We ran r²SCAN+D3(BJ) on Ge3Si3N8 [Cc] (at 10 GPa) (remark: doubtful) and found that its direction-averaged hole mass m_h (harmonic mean) is 1.371 m_0.
We ran PBE on Cs2Sn2Cl3Br3 [P-4m2] and found that its direction-averaged hole mass m_h (harmonic mean) is 0.091 m_0.
We ran PBE on NaLiNb2O6 [R3] and found that its direction-averaged hole mass m_h (harmonic mean) is 2.682 m_0.
When HfGeO4 [Cmmm] (lattice fixed to that of HfSiO4) is calculated with PBE, the direction-averaged hole mass m_h (harmonic mean) is 1.637 m_0.
When CdTeMoO6 [P-421m] (-3% biaxial strain in the (001) plane) is calculated with rev-vdW-DF2 (remark: doubtful), the direction-averaged hole mass m_h (harmonic mean) is 1.823 m_0.
We ran PBEsol on double perovskite LiLa2TaO6 ((001) plane strained biaxially by +2%, remaining dimensions unchanged) (remark: doubtful) and found that its direction-averaged hole mass m_h (harmonic mean) is 2.157 m_0.
We ran rev-vdW-DF2 on NaN3 [C2/m] (at 6 GPa) and found that its direction-averaged hole mass m_h (harmonic mean) is 2.280 m_0.
We ran PBE+SOC on InBN2 [P3m1] and found that its direction-averaged hole mass m_h (harmonic mean) is 0.389 m_0.
We ran TPSS on Li5PS4Cl2 [Amm2] (+1.5% uniaxial deformation along [010]) and found that its direction-averaged hole mass m_h (harmonic mean) is 1.488 m_0.
We ran PBE on KHgBr3 [R-3c] (remark: doubtful) and found that its direction-averaged hole mass m_h (harmonic mean) is 0.666 m_0.
We ran r2SCAN on an atomically thin sheet of Sn6MgZnO8 (both in-plane lattice constants changed by +2%) and found that its direction-averaged hole mass m_h (harmonic mean) is 4.761 m_0, its E_strain is 7.454 meV per atom and its mean normal membrane stress (tension positive) is 1.709 N/m.
We ran rSCAN on HfPtSe4 [P2/m] (remark: doubtful: the gap is so narrow that the bands may be inverted) and found that its direction-averaged hole mass m_h (harmonic mean) is 0.322 m_0.
We ran LDA on AlB2N3 [C2/m] (remark: doubtful) and found that its direction-averaged hole mass m_h (harmonic mean) is 1.027 m_0.
We ran r2SCAN on SnSi2Ge3 [Cc] ((001) in-plane biaxial strain of -1.5%) and found that its direction-averaged hole mass m_h (harmonic mean) is 0.132 m_0, its E_strain is 6.375 meV per atom and its average of the two in-plane principal stresses (tension taken as positive) is -2.862 GPa.
We ran PBEsol on rhombohedral BaTiO3 (+3% uniaxial deformation along [0001]) (remark: doubtful) and found that its direction-averaged hole mass m_h (harmonic mean) is 1.210 m_0.
We ran PBE on HfSnTe2Se2 [C2] (+1.5% strain along [100], no Poisson relaxation) (remark: doubtful) and found that its direction-averaged hole mass m_h (harmonic mean) is 0.950 m_0.